Calculated properties

1. Mo(NtBu)2(NMe2)2 adsorbed on Ru(0001), with a full layer of H in fcc hollows, associative (non-dissociative) adsorption at 0.63 nm⁻²: rev-vdW-DF2 (remark: not checked against measurements; at best metastable, as a reacted form is lower in r2SCAN+rVV10) adsorption energy (negative if bound) -0.88 eV
2. benzene adsorbed on dried amorphous SiO2, with strained, exposed Si and 1.4 free OH per nm², associative (non-dissociative) adsorption at 0.69 nm⁻²: rev-vdW-DF2//r²SCAN+rVV10 (remark: the same calculation in r2SCAN+rVV10 missed its lab check; one small patch, and a learned potential made the glass; the surface is metastable, as it has a lower form) adsorption energy (negative if bound) -0.61 eV
3. Mo(CO)6 on Si(111) whose top Si atoms each carry one CH3, associative (non-dissociative) adsorption at 0.87 nm⁻²: rev-vdW-DF2//r²SCAN+rVV10 (remark: not checked against measurements) adsorption energy (negative if bound) -0.28 eV
4. InEt3 adsorbed on hydroxylated wurtzite ZnO(10-10), with 3.0 terminal OH, 3.0 bridging OH and 3.0 H2O per nm², associative (non-dissociative) adsorption at 0.75 nm⁻²: RPBE-D3//r²SCAN+rVV10 (remark: not checked against measurements) adsorption energy (negative if bound) -1.08 eV
5. Si2Cl6 on clean α-Al2O3(0001), associative (non-dissociative) adsorption at 0.73 nm⁻²: RPBE-D3//r²SCAN+rVV10 (remark: not checked against measurements; at best metastable, as a reacted form is lower in r2SCAN+rVV10) adsorption energy (negative if bound) -0.86 eV
6. TiN(111) with 1 ML O on the next N sites, H on 1/3 of the O, and adsorbed H2S, associative (non-dissociative) adsorption at 1.08 nm⁻²: RPA@PBEsol//r²SCAN+rVV10 (remark: not checked against measurements; an idealized termination) adsorption energy (negative if bound) -0.38 eV
7. SiO adsorbed on Si-terminated TaSi2(10-12): optB88-vdW//rev-vdW-DF2 (remark: the same calculation in rev-vdW-DF2 missed its lab check) adsorption energy (negative if bound) -2.58 eV, formation energy (against H2O(g), SiH4(g) and H2(g)) -1.35 eV
8. Al(CH3)I2 surface species on an Al3Ta(110) slab with aluminum termination: RPBE//rev-vdW-DF2 (remark: the same calculation in rev-vdW-DF2 missed its lab check) adsorption energy (negative if bound) -1.20 eV, formation energy (against Al(s), CH4(g), HI(g) and H2(g)) -2.43 eV
9. BF3 on beta-Si3N4 (0001) having 6.0 OH/nm² plus 6.0 NH/nm², associative (non-dissociative) adsorption at 0.67 nm⁻²: HSE06-D3//r²SCAN+rVV10 (remark: not checked against measurements; the surface is metastable, as it has a lower form; a bond of the surface opens) adsorption energy (negative if bound) -0.76 eV
10. Al(CH3)3 adsorbed on Al-terminated θ-CuAl2(001) precovered with 1.6 acac per nm², 1.83 nm² cell, acac: acetylacetonate: optB88-vdW//rev-vdW-DF2 (remark: the same calculation in rev-vdW-DF2 missed its lab check on clean surfaces; the surface itself rearranges) adsorption energy (negative if bound) -1.23 eV
11. Ta(NMe2)5 adsorbed on a free monolayer of MoS2, associative (non-dissociative) adsorption at 0.72 nm⁻²: r²SCAN+rVV10 (remark: not checked against measurements) adsorption energy (negative if bound) -0.81 eV
12. benzaldehyde adsorbed on hydroxylated monoclinic HfO2(-111), with 2.3 terminal OH and 2.3 bridging OH per nm², associative (non-dissociative) adsorption at 0.76 nm⁻²: ωB97M-V//r²SCAN+rVV10 (remark: not checked against measurements) adsorption energy (negative if bound) -1.49 eV